Computed values

P21/m MoTe2(001) on P63/mmc MoSe2(0001) was studied in r2SCAN+rVV10 with HSE06 band edges (remark: this method failed a lab check: a barrier's change between two metals on one substrate), where its electron Schottky barrier equals 0.781 eV and its hole Schottky barrier equals 0.621 eV.
Within r2SCAN+rVV10 with HSE06 band edges, the Ag(110)/TiCoSb(110) interface (remark: this method failed a lab check: a barrier's change between two metals on one substrate) is found to have an electron Schottky barrier of 0.834 eV and a hole Schottky barrier of 0.566 eV.
Within r2SCAN+rVV10 with HSE06 band edges, P41212 Ti5Si4(101) on I4/mmm Ba2ZrS4(001), fit 2 (remark: this method failed a lab check: a barrier's change between two metals on one substrate) is found to have an electron Schottky barrier of -1.18 eV and a hole Schottky barrier of 2.54 eV.
Within r2SCAN+rVV10 with HSE06 band edges, P63/mmc Lu(0001) on P21/c La2SiO5(10-1) (remark: this method failed a lab check: a barrier's change between two metals on one substrate) is found to have an electron Schottky barrier of 1.35 eV and a hole Schottky barrier of 4.89 eV.
Fd-3m LaMg2(110) on P41212 SiO2(100) was studied in r2SCAN+rVV10 with HSE06 band edges (remark: this method failed a lab check: a barrier's change between two metals on one substrate), where its electron Schottky barrier equals 2.17 eV and its hole Schottky barrier equals 5.38 eV.
Within r2SCAN+rVV10 with HSE06 band edges, the NiAl(110)/ML PdSe2 junction (remark: the sheet didn't stay whole; this method failed a lab check: a barrier's change between two contacts, against spectra) is found to have an electron Schottky barrier of 1.00 eV and a hole Schottky barrier of 1.24 eV.
Within r2SCAN+rVV10 with HSE06 band edges, monolayer ZrS3 on W(110) (remark: the sheet didn't stay whole; this method failed a lab check: a barrier's change between two contacts, against spectra) is found to have an electron Schottky barrier of 0.0396 eV and a hole Schottky barrier of 1.98 eV.
Within r2SCAN+rVV10 with HSE06 band edges, the MgPd(110)/ZnSiO3(110) interface (remark: this method failed a lab check: a barrier's change between two metals on one substrate) is found to have an electron Schottky barrier of 1.57 eV and a hole Schottky barrier of 3.98 eV.